DFT results

## isolated Mo adatom on Cu(100) with 25% W in the top layer
PBEsol results
remark: a lower site may have been missed; probably depends on the cell's size; the added element's arrangement is assumed
nearest-neighbor W distance at the saddle point of the minimum-barrier hop: 2.18 Å
adatom height at the transition state of the easiest hop, relative to the clean surface's outermost atom: 1.42 Å
atoms-in-molecules (AIM) charge at the saddle point of the minimum-barrier hop: 0.25 e
magnitude of the adatom's Hirshfeld magnetic moment (spin only) at the easiest hop's transition state: 0.00 μB

## one adsorbed B atom on an W(211) substrate
PBEsol results
nearest-neighbor W distance at the lowest-energy site: 2.17 Å
adsorption height at the most stable site, measured from the clean surface's topmost atom: 0.57 Å
Bader charge at the preferred adsorption site: -0.73 e
absolute Hirshfeld spin moment of the adatom at its most stable site: 0.00 μB